Computed values

ZrPdAu (space group I4mm), (110) surface by PET-MAD (on structures that it relaxed, not DFT) → MLIP activation barrier Ea for H2 dissociation from the gas phase at MLIP-optimized geometries 0.07 eV, dissociation barrier of adsorbed H2 (MLIP, on MLIP-relaxed structures) 0.45 eV
D022 NbAl3 (space group I4/mmm), (112) surface by PET-MAD (on structures that it relaxed, not DFT) → MLIP activation barrier Ea for H2 dissociation from the gas phase at MLIP-optimized geometries 0.00 eV, dissociation barrier of adsorbed H2 (MLIP, on MLIP-relaxed structures) 0.23 eV